Computed values

| Formula | Symmetry | Case | Theory | Remark | Result |
|---|---|---|---|---|---|
| wurtzite gallium mononitride | #186 | Zn_Ga-V_N associate, charge +1, spin 1/2, about Cs symmetry, nucleus: Ga with 4 N at 1.93 to 1.98 Å, 3.07 Å from the atom with the most spin, mean of 2 alike | PBEsol on HSE06 geometries | this charge is never the stable one; rough, as it's sensitive to the k-mesh; the isotropic part lacks core polarization | isotropic hyperfine parameter a(⁶⁹Ga) 28.4 MHz; axial hyperfine coupling constant b of ⁶⁹Ga (with A∥ = a + 2b) 1.69 MHz |
| zinc-blende gallium monophosphide | - | V_P, net spin 1 μB at charge 0 and 0 μB at charge -1 | DFT-r2SCAN | one charge is never the lowest (negative U) | configuration coordinate displacement ΔQ for the 0/-1 transition 8.45 amu^½ Å; maximum displacement of any atom between the q = 0 and q = -1 geometries 0.75 Å |
| O-vacancy defect near the interface of an amorphous Hf₀.₅Zr₀.₅O₂ film on amorphous SiO₂ | - | 0.3 Å into the amorphous Hf0.5Zr0.5O2 from interface 1, total charge 0, reaction: the O vacancy + H2 → 2 H on its cations | DFT-r2SCAN | one path at one site in one model; the H2 is bound to the site; not checked against measurements | reverse energy barrier 1.25 eV |
| Ia-3 In₂O₃ with 9.5×10²⁰ Te atoms/cm³ occupying 3.12% of the In positions | - | periodic array of neutral dopants, site beside 6 O, at the undoped r2SCAN lattice, site symmetry 3, no spin-orbit coupling | TASK on r²SCAN geometries | not checked against measurements; another form is close in energy, and other methods may prefer it | doping-induced valence band edge shift (aligned at the host cores) -0.045 eV; band-unfolding weight of the VBM state 92 %; tellurium character of the valence band edge 0.2 %; CBM energy of the doped crystal relative to the pristine CBM, after alignment at the host cores 0.225 eV; remaining spectral weight at the bottom of the conduction band 79 %; CBM weight on Te 5.2 % |
| amorphous Ga-Zn oxide (Ga:Zn = 5:1) | - | O atom (bonded to 2 Ga and 1 Zn; 3.94 Å from the defect) at interstitial H (charge -1; as H on metal; nearest metals Ga at 1.6 Å, Zn at 1.9 Å, Ga at 3.0 Å, Ga at 3.2 Å and Ga at 3.2 Å) | DFT-r2SCAN | such values missed their lab check; a learned potential made the glass; usually not the lowest form at this charge | C_Q(¹⁷O) -2.86 MHz; quadrupole asymmetry parameter η 0.48 |
| H-terminated Si(111) (initially one H per surface Si) with 7.8 H atoms per nm² replaced by I | - | recoil ejection of SiI from the surface, kick along the outward normal to the group SiI as a whole, which has 3 Si-Si bonds to the surface and whose Si lies 2.45 Å below the highest atom, 1.15 nm² cell at 0 K, one trajectory after a recoil of 29.07 eV, the departing fragment being the kicked atoms with any ligands that hung on them, less any that have broken away | r²SCAN molecular dynamics | - | m_sph of the departing fragment at t = 8.79 fs 0.00 μ_B; m_sph of the departing fragment at t = 17.8 fs 0.00 μ_B; m_sph of the departing fragment at t = 26.89 fs 0.26 μ_B; m_sph of the departing fragment at t = 36.05 fs 0.19 μ_B; m_sph of the departing fragment at t = 45.33 fs 0.07 μ_B; m_sph of the departing fragment at t = 54.75 fs 0.06 μ_B |
| amorphous In-Ga oxide (In:Ga = 1:5) | - | O atom (neighbours Ga at 1.82 Å (which has 3 O), Ga at 1.88 Å (4 O), Ga at 2.00 Å (5 O); 1.69 Å from the defect) at an O vacancy holding one H (charge 0; as H on metal; the missing O was bonded to 3 Ga; nearest metals Ga at 1.9 Å, Ga at 1.9 Å, Ga at 2.5 Å, Ga at 3.3 Å and Ga at 3.5 Å) | HSE06 on r²SCAN geometries | a learned potential made the glass; this form is never the stable one in HSE06 | atomic s spin population ρs in the PAW sphere 0.008 electrons; np↑ − np↓ within the atomic PAW sphere 0.075 electrons |
| alpha-aluminium trifluoride | #167 | Agᵢ | DD-RSH-CAM | a lower state may be missing; less sure for a partly filled d or f shell; a charge may not be stable; the host's gap may be too wide; this method missed its lab check | charge-state transition level (+/0) referenced to the VBM 12.80 eV; charge-state transition level (+/0) under the CBM 2.73 eV |